Calculated properties

Within r2SCAN meta-GGA, La3Rh9Sn3Si2 (P-62m) is found to have an electric field gradient V_zz at La of 18.8 ×10²¹ V/m², a La quadrupolar asymmetry parameter η_Q of 0.24, a magnitude of C_Q(La) of 93.5 MHz, a highest La NQR frequency of 19.9 MHz, an electric field gradient V_zz at Sn of 6.52 ×10²¹ V/m² and a Sn quadrupolar asymmetry parameter η_Q of 0.15. Within r2SCAN meta-GGA, HfTa5C5 (C2/m, #12) is found to have an electric field gradient V_zz at Hf of 3.51 ×10²¹ V/m², a Hf quadrupolar asymmetry parameter η_Q of 0.90, a magnitude of C_Q(Hf) of 286 MHz and a highest Hf NQR frequency of 56.0 MHz. Y2PdZn (P4/mmm, #123) was studied in r2SCAN meta-GGA, where its electric field gradient V_zz at Y equals 0.28 ×10²¹ V/m², its Y quadrupolar asymmetry parameter η_Q equals 0.00, its electric field gradient V_zz at Pd equals -2.85 ×10²¹ V/m², its Pd quadrupolar asymmetry parameter η_Q equals 0.00, its magnitude of C_Q(Pd) equals 45.5 MHz and its highest Pd NQR frequency equals 13.7 MHz. Ce(OH)2F (P21/m, #11) was studied in r2SCAN+U, where its electric field gradient V_zz at F equals -2.04 ×10²¹ V/m² and its F quadrupolar asymmetry parameter η_Q equals 0.45.